formula  symmetry  method  heat of formation [eV per atom]
K₂Fe₂Nb₄O₁₃  C2/m  PBE+U  -2.69